DFT results

| Crystal | Space group | Case | Theory | Remark | Result |
|---|---|---|---|---|---|
| LaMnFeSi2 | I-4m2, no. 119 | - | r2SCAN + SOC | - | local orbital moment on Mn with [1 0 −0.34] as the spin quantisation axis 0.017 Bohr magnetons; local orbital moment on Fe with [1 0 −0.34] as the spin quantisation axis 0.072 Bohr magnetons; Mn orbital moment for magnetization along the b axis 0.011 Bohr magnetons; Fe orbital moment for magnetization along the b axis 0.062 Bohr magnetons |
| Tl3Ho3US8 | R-3m, no. 166 | - | r2SCAN+rVV10 | - | magnitude of the U spin magnetic moment with spin-orbit coupling, excluding 4f moments 1.75 Bohr magnetons |
| BaSi2O2N2 | Pbcn, no. 60 | S_{N}, at the defect's most favorable μ limit | r2SCAN with HSE06 band edges | - | formation energy E_f of the defect with charge +1 for a Fermi level at the top of the valence band 0.85 eV |
| CrRu6Ir2 | C2/m, no. 12 | 193Ir Mössbauer effect | r2SCAN | - | Ir Mössbauer ΔEQ -0.59 mm/s; Vzz at the Ir nucleus -3.44 ×10²¹ V/m²; asymmetry parameter of the electric field gradient at Ir 0.86 |
| Y3MgAgAu2In2 | Amm2, no. 38 | 197Au Mössbauer effect | r2SCAN | - | Au Mössbauer ΔEQ 2.49 mm/s; Vzz at the Au nucleus 22.6 ×10²¹ V/m²; asymmetry parameter of the electric field gradient at Au 0.48 |
| MnSc7Cl12 | R-3, no. 148 | - | HSE06 | - | theoretical bandgap energy 0.15 eV |
| Rb3Na2HgF9 | P-3m1, no. 164 | - | r2SCAN | - | Vzz at the Hg nucleus -0.67 ×10²¹ V/m²; asymmetry parameter of the electric field gradient at Hg 0.00 |
| alpha-quartz GeO2 | - | F_{O}-H_{i} complex | HSE06 | shallow levels aren't counted | highest stable q 2 e; lowest stable charge state q_min 0 e |
| Y7Pd2Pt2 | Imm2, no. 44 | - | r2SCAN | - | Vzz at the Pt nucleus -20.6 ×10²¹ V/m²; asymmetry parameter of the electric field gradient at Pt 0.81 |
| SrIrZn2 | R3m, no. 160 | - | r2SCAN | - | size of the Ir NMR quadrupolar coupling CQ 365 MHz; highest-frequency Ir NQR line 182 MHz |
| LaScGe2O7 | C2 | - | r2SCAN | - | single-axis rms displacement u_rms (La, 0 K) 0.035 Å; single-axis rms displacement u_rms (Sc, 0 K) 0.041 Å; single-axis rms displacement u_rms (Ge, 0 K) 0.035 Å; single-axis rms displacement u_rms (O, 0 K) 0.059 Å |
| Na3Cd3OsO8 | R-3m | - | HSE06 | - | theoretical bandgap energy 0.71 eV |
| Ba8In2Bi | C2/m, no. 12 | - | r2SCAN | - | size of the Bi NMR quadrupolar coupling CQ 135 MHz; highest-frequency Bi NQR line 22.5 MHz |
| BaAu2(SO4)4 | C2/m, no. 12 | - | r2SCAN | - | u_rms(Ba) along a at 298 K 0.138 Å; rms vibrational amplitude of Ba in the b direction at 298 K 0.110 Å; u_rms of Ba along c at 298 K 0.134 Å; u_rms(Au) along a at 298 K 0.141 Å; rms vibrational amplitude of Au in the b direction at 298 K 0.090 Å; u_rms of Au along c at 298 K 0.139 Å |
| La3YO6 | R-3 | V on Y's site, site 3a at 0 0 0 | r2SCAN with HSE06 band edges | - | (+1/+2) CTL above the VBM 2.34 eV; (+1/+2) CTL below the CBM 3.04 eV; (0/+1) CTL above the VBM 3.13 eV; (0/+1) CTL below the CBM 2.25 eV; (-1/0) CTL above the VBM 4.14 eV; (-1/0) CTL below the CBM 1.25 eV |
| RbHg2InCl8 | P-1, no. 2 | - | r2SCAN+rVV10 | - | size of the Hg NMR quadrupolar coupling CQ 428 MHz; highest-frequency Hg NQR line 218 MHz |
| In0.0625Ga0.9375P0.375Sb0.625/InP on InP(001) | - | - | HSE06 + SOC | the electron barrier from the first layer into the second and hole barrier from the first layer into the second missed their lab checks | ΔEc (InP relative to In0.0625Ga0.9375P0.375Sb0.625) -0.389 eV |
| TaVAl2 | P4/mmm, no. 123 | - | r2SCAN | - | distance to the convex hull 59 meV/atom |
| Fddd Sc2Se3(001) on Fd-3m Bi2Sn2O7(110) | - | - | r2SCAN+rVV10 with HSE06 band edges | - | ΔEc (Sc2Se3 relative to Bi2Sn2O7) 0.22 eV |
| K2AuAsI6 | R3, no. 146 | - | r2SCAN+rVV10 | - | Vzz at the Au nucleus 44.8 ×10²¹ V/m²; asymmetry parameter of the electric field gradient at Au 0.00; size of the Au NMR quadrupolar coupling CQ 592 MHz; highest-frequency Au NQR line 296 MHz |
| Nb2PtAu | Cmmm | 197Au Mössbauer spectrum | r2SCAN | - | Au Mössbauer ΔEQ -1.78 mm/s; Vzz at the Au nucleus -16.5 ×10²¹ V/m²; asymmetry parameter of the electric field gradient at Au 0.29 |
| Ba6Pd2PtAu | R3, no. 146 | 197Au Mössbauer effect | r2SCAN | - | Au Mössbauer ΔEQ -0.55 mm/s; Vzz at the Au nucleus -5.20 ×10²¹ V/m²; asymmetry parameter of the electric field gradient at Au 0.00 |
| Mn(SO4)2 | C2/m | - | r2SCAN + SOC | - | Mn orbital moment for magnetization along the b axis -0.017 Bohr magnetons; Mn orbital moment for magnetization along [101] -0.010 Bohr magnetons |
| Ge4TeSe3 | R3m, no. 160 | Se_{Ge}, Wyckoff 9b, (x, y, z) = (0.16, 0.84, 0.33) | r2SCAN+rVV10 with HSE06 band edges | further charges may be stable | (-2/0) CTL above the VBM 0.03 eV; (-2/0) CTL below the CBM 0.33 eV |